Computed values

Formula, Space group, Theory, E_f [eV/atom]
hexagonal Ir4NiY, P6/mmm, r2SCAN, -0.38